Computed values

r²SCAN+rVV10 gives the reaction Ru(C5H5)* + H2 → RuH* + CpH on amorphous SiO2 with 4.1 OH per nm², carrying the product of O-H* + RuCp2 → O-Ru(C5H5)* + CpH (surface cell area 1.45 nm²) (remark: one patch of a glass that a learned potential made; the precursor's own reaction is doubtful; the slab has a lower form) a length of the new Ru-H bond in the product of 1.55 Å.